DFT results

formula  space group  case  method  remark  principal ²⁹Si hyperfine value (smallest in size) [MHz]  principal ²⁹Si hyperfine value (middle in size) [MHz]  principal ²⁹Si hyperfine value (largest in size) [MHz]
3C-SiC  No. 216  Fe replacing Si (FeSi), 3C polytype, charge +1, spin 1/2, about D2d symmetry, nucleus: Si with 4 C at 1.88 to 1.89 Å, 4.36 Å from the atom with the most spin, mean of 2 alike  hybrid DFT (HSE06)  the ground state is unsure; may be spin-contaminated; the isotropic part lacks core polarization  -0.78  -0.85  -1.60
diamond cubic Si  No. 227  substitutional Pt paired with Na at an interstitial site (Pt_Si–Na_i), charge 0, spin 1/2, about C1 symmetry, nucleus: Si with 1 Pt at 2.33 Å and 3 Si at 2.33 to 2.38 Å, 2.33 Å from the atom with the most spin  hybrid DFT (HSE06)  the ground state is unsure; the isotropic part lacks core polarization  -46.3  -48.2  -98.1
quartz (SiO2)  No. 154  Ga replacing Si paired with Ge replacing Si (GaSi–GeSi), charge +1, spin 1, about C1 symmetry, nucleus: Si with 4 O at 1.58 to 1.70 Å, 3.57 Å from the atom with the most spin  hybrid DFT (HSE06)  the isotropic part lacks core polarization  14.7  15.3  16.2
zircon-type HfSiO4  -  Si-on-Hf antisite paired with a Hf-site vacancy (SiHf–VHf), charge -1, spin 1/2, about C1 symmetry, nucleus: Si with 4 O at 1.62 to 1.63 Å, 3.49 Å from the atom with the most spin  hybrid DFT (HSE06)  the isotropic part lacks core polarization  0.15  1.21  1.26
hexagonal BN  -  Si replacing B paired with a N-site vacancy (SiB–VN), at the measured lattice, charge -1, spin 1/2, about C2 symmetry, nucleus: Si with 2 N at 1.85 to 1.86 Å and 2 B at 1.96 to 1.97 Å, part of the defect and with the most spin  hybrid DFT (HSE06)  the isotropic part lacks core polarization  21.1  22.9  -119
beta-Si3N4  P63/m  vanadium (V, which isn't a vacancy) on Si's site, charge 0, spin 1/2, about Cs symmetry, nucleus: Si with 4 N at 1.71 to 1.74 Å, 3.01 Å from the atom with the most spin  hybrid DFT (HSE06)  the isotropic part lacks core polarization  -22.6  -23.0  -27.6
zinc-blende SiGe  -  Co at an interstitial site (Co_i), an ordered alloy, charge 0, spin 3/2, about Td symmetry, nucleus: Si with 4 Ge at 2.40 Å, 7.21 Å from the atom with the most spin, mean of 4 alike  hybrid DFT (HSE06)  the isotropic part lacks core polarization  -3.13  -3.13  -3.30
zircon-type ZrSiO4  -  N replacing O paired with an O-site vacancy (NO–VO), charge +2, spin 1/2, about Cs symmetry, nucleus: Si with 3 O at 1.63 Å and 1 N at 1.77 Å, 1.77 Å from the atom with the most spin  hybrid DFT (HSE06)  the isotropic part lacks core polarization  30.1  31.1  33.4
sinoite (Si2N2O)  -  F replacing O paired with P replacing Si (FO–PSi), charge +1, spin 1/2, about C1 symmetry, nucleus: Si with 1 O at 1.61 Å and 3 N at 1.71 to 1.76 Å, 3.07 Å from the atom with the most spin  hybrid DFT (HSE06)  the isotropic part lacks core polarization  -8.82  -9.23  -12.7
monoclinic Ga2O3  -  Ca replacing Ga paired with Si replacing Ga (CaGa–SiGa), charge +1, spin 1/2, on the Ga site with 4 O at a mean 1.84 Å and the Ga site with 6 O at a mean 2.00 Å, about C1 symmetry, nucleus: Si with 4 O at 1.62 to 1.66 Å, part of the defect, 4.82 Å from the atom with the most spin  hybrid DFT (HSE06)  the isotropic part lacks core polarization  -0.17  0.21  0.22